{"compound": "ordered Al₀.₅In₁.₅CO", "space_group": "P3m1, trigonal", "method": "DFT-HSE06", "theoretical bandgap [eV]": 0.00}
{"compound": "beta1-NiZn(110) surface", "space_group": "P4/mmm, tetragonal", "system": "11.3 Å thick film", "method": "RPBE", "density of states within about 0.2 eV of the Fermi energy [states/eV per atom]": 0.387}
{"compound": "SiO₂", "space_group": "P6₃22, hexagonal", "system": "neutral O vacancy (V_O) (site 1 of 2), cell size N_atoms = 36", "method": "DFT-PBEsol", "average outward displacement of the defect's nearest neighbors [angstrom]": -0.315, "maximum host-atom displacement [angstrom]": 0.633}
{"compound": "Zn3S2Se", "space_group": "Imm2", "system": "Cd substituting for Zn (next to 2 S and 2 Se), 1 in 15", "method": "DFT-PBE", "remark": "doubtful: it includes the strain energy of another functional's geometry", "substitution energy [eV]": 0.40}
{"compound": "HfPtS₂Te₂", "space_group": "Pm, monoclinic", "method": "PBE+D3(BJ)", "average interlayer spacing [angstrom]": 6.014}
{"compound": "Al₂CTe(112̄0) surface", "space_group": "R3m, rhombohedral", "system": "9.1 Å thick film", "method": "DFT-PBEsol", "electron affinity χ [eV]": 4.03}
{"compound": "ordered In₀.₅Ga₀.₅AlSe₃", "space_group": "R3, rhombohedral", "system": "neutral Se vacancy (V_Se) (site 1 of 2), cell size N_atoms = 30", "method": "rev-vdW-DF2", "theoretical widest band gap in the vicinity of the Fermi level [eV]": 0.624, "theoretical energy of the lowest unoccupied state relative to the highest occupied state [eV]": 0.624}
{"compound": "Li₂PbTa₂O₇", "space_group": "I4/mmm, tetragonal", "system": "Cd atom occupying a Li lattice site (Cd_Li), 1 out of 4", "method": "DFT-PBEsol", "substitution energy [eV]": 3.74}
{"compound": "ordered WGe₀.₇₅Si₁.₂₅", "space_group": "Amm2, orthorhombic", "system": "neutral Si-on-W antisite (Si_W) (next to 2 Ge and 8 Si), cell size N_atoms = 24", "method": "DFT-PBEsol", "density of states within about 0.4 eV of the Fermi energy [states/eV per atom]": 0.280}
{"compound": "C49 HfSi₂(110) surface", "system": "3.6 Å thick film", "measured": "HfSi2 (Cmcm): work function = 4.51 eV (298 K)", "method": "PW91", "WF [eV]": 2.94}
{"compound": "NbV₅Sn₂", "space_group": "P4̄m2, tetragonal", "method": "PET-MAD-S 1.6 (machine-learned potential)", "Hill-averaged shear modulus GH [GPa]": 47.51, "E_VRH [GPa]": 129.1, "maximum zone-centre phonon frequency ω_max of the modelled cell [cm⁻¹]": 268.2, "ΔH_mix relative to V₃Sn (Pm3̄n) and Nb₃Sn (Pm3̄n) [meV per atom]": 24.31, "isotropic Poisson ratio (VRH)": 0.359, "longitudinal wave speed cL in a polycrystal [km s⁻¹]": 5.264}
{"compound": "TaW₃Mo(010) surface", "space_group": "Fmm2, orthorhombic", "system": "6.7 Å thick film", "method": "DFT-PBEsol", "surface energy γ [J/m²]": 3.40}
{"compound": "ordered PdSi₀.₂₅Ge₀.₇₅", "space_group": "P2₁/m, monoclinic", "system": "Au atom occupying a Pd lattice site (Au_Pd) (site 2 of 4), 12.5% Au-doped", "method": "DFT-r2SCAN", "density of states within about 0.4 eV of the Fermi energy [states/eV per atom]": 0.295}
{"compound": "ilmenite-type MgGeO₃(0001) surface", "space_group": "R3̄, rhombohedral", "system": "9.3 Å thick film", "method": "DFT (LDA)", "valence band maximum below the vacuum level [eV]": 6.21}
{"compound": "L11 CuNi(112̄0) surface", "space_group": "R3̄m, rhombohedral", "system": "7.4 Å thick film", "method": "DFT-PBEsol", "theoretical bandgap [eV]": 0.00}
{"compound": "Si5GeC6", "space_group": "P31m", "method": "DFT-PBEsol", "calculated density [g/cm3]": 3.550, "nearest-neighbor distance averaged over all atoms [angstrom]": 1.762, "unit cell dimension a [angstrom]": 5.349, "cell length c [angstrom]": 5.382, "average distance from Ge to its 3 nearest neighbors [angstrom]": 1.989, "average distance from Si to its 3 nearest neighbors [angstrom]": 1.898}
{"compound": "TaW3", "space_group": "Fm-3m", "system": "(110) surface, 4.5 Å film", "method": "PET-OMat-S (machine-learned potential)", "surface energy γ [J/m²]": 2.90}
{"compound": "β-Ge₃N₄", "space_group": "P6₃/m, hexagonal", "system": "neutral Cu interstitial (Cuᵢ), 28-atom supercell, N-rich conditions", "method": "MS2", "remark": "doubtful: it includes the strain energy of another functional's geometry", "E_form [eV]": 3.29}
{"compound": "CeCu2SiGe", "space_group": "I4mm", "system": "(100) surface, 4.1 Å film", "method": "DFT-PBE", "total magnetic moment per atom [μB per atom]": 0.18}
{"compound": "Hf₂CN", "space_group": "R3̄m, rhombohedral", "system": "neutral C-on-N antisite (C_N), cell size N_atoms = 28", "method": "AM05", "density of states within about 0.4 eV of the Fermi energy [states/eV per atom]": 0.221}
{"compound": "ordered Ta₀.₅Nb₀.₅C", "space_group": "R3̄m, rhombohedral", "system": "W atom occupying a Nb lattice site (W_Nb), 1 out of 7", "method": "WC", "remark": "doubtful: it includes the strain energy of another functional's geometry", "substitution energy [eV]": 1.63}
{"compound": "Ta3CN2", "space_group": "Amm2", "system": "(010) surface, 18.5 Å film", "method": "PET-OMAD-S (machine-learned potential)", "surface energy γ [J/m²]": 3.20}
{"compound": "Co3CuAg2Sn2", "space_group": "Pmm2", "method": "DFT-PBEsol", "calculated density [g/cm3]": 9.938, "nearest-neighbor distance averaged over all atoms [angstrom]": 2.658, "unit cell dimension a [angstrom]": 4.403, "length of lattice vector b [angstrom]": 5.419, "cell length c [angstrom]": 4.856, "average distance from Cu to its 12 nearest neighbors [angstrom]": 2.730}
{"compound": "ordered CdSe₀.₇₅S₀.₂₅", "space_group": "P4̄3m, cubic", "method": "MACE-MPA-0 (machine-learned potential)", "maximum zone-centre phonon frequency ω_max of the modelled cell [cm⁻¹]": 229.3, "ΔH_mix relative to CdSe (F4̄3m) and CdS (F4̄3m) [meV per atom]": 3.127}
{"compound": "AuAl", "space_group": "Pnma", "measured": "AuAl (phase not stated): band gap = 0 eV (metallic, no gap)", "method": "DFT (LDA)", "theoretical bandgap [eV]": 0.00}
{"compound": "MgCd₂Cl₆", "space_group": "P3̄1m, trigonal", "system": "2D sheet, thickness of 3 layers", "method": "PBEsol+D3(BJ)", "electron affinity χ [eV]": 4.10}
{"compound": "LiMn2InTe4", "space_group": "I-42m", "method": "BLYP", "maximum local spin moment [μ_B]": 4.075}
{"compound": "WRh₃", "space_group": "P6₃/mmc, hexagonal", "system": "neutral N interstitial (Nᵢ), 24-atom supercell at +1% (0001) epitaxial strain", "method": "DFT-PBE", "maximum host-atom displacement [angstrom]": 0.133}
{"compound": "wurtzite ZnTe(112̄0) surface", "system": "12.8 Å thick film", "measured": "ZnTe (F-43m): electron affinity = 3.5 eV (300 K)", "method": "AM05", "electron affinity χ [eV]": 3.17}
{"compound": "InAlO₃", "space_group": "R3c, rhombohedral", "method": "SevenNet-0 (machine-learned potential)", "E_form [eV per atom]": -2.25}
{"compound": "Nb₆AsP₅(010) surface", "space_group": "Imm2, orthorhombic", "system": "5.0 Å thick film", "method": "DFT-PBEsol", "nearest-neighbor distance averaged over all atoms [angstrom]": 2.448, "distance between the top and bottom atomic planes of the slab [angstrom]": 3.323, "closest atom–atom distance [angstrom]": 2.357}
{"compound": "LiAg₇", "space_group": "Fm3̄m, cubic", "system": "Cu atom occupying an Ag lattice site (Cu_Ag) (next to 12 Ag), 1 out of 28", "method": "PET-OMAD-S (machine-learned potential)", "substitution energy [eV]": 0.27}